Simulation summary

Zr6CSn (No. 148) / HSE06 / formation energy: -0.45 eV/atom
Fe5Al3 (Im-3m), +2% biaxial strain in the (001) plane, other dimensions held / HSE06 / average DOS within approximately ±0.2 eV of the Fermi level: 0.251 states/eV per atom / spin polarization P close to the Fermi level: -9.65 % / largest local spin magnetic moment μ_spin: 3.061 μB